First-principles data

CoPt2Ni (Pmmm) by EAM (force field) → G_H 60.91 GPa, E_VRH 167.5 GPa, isotropic Poisson ratio (VRH) 0.375, longitudinal wave velocity of the polycrystalline aggregate 4.294 km/s, shear sound speed (polycrystalline) 1.919 km/s, Debye temperature from elastic constants 275.9 K
GaBN2 (P3m1), (0001) biaxial strain, ε = +0.8% by MACE-MPA-0 (machine-learned potential) → E_strain 1.576 meV atom⁻¹, mean in-plane stress σ_∥ (positive = tensile) 3.602 GPa
HfCoNiSi2 (F222), I-4m2 ordering by PBEsol → volume 13.1 Å^3/atom
In6Ga2Te3Se5 (Pm), (001) biaxial strain, ε = -1% by PBE+D3(BJ) → calculated E_gap 0.23 eV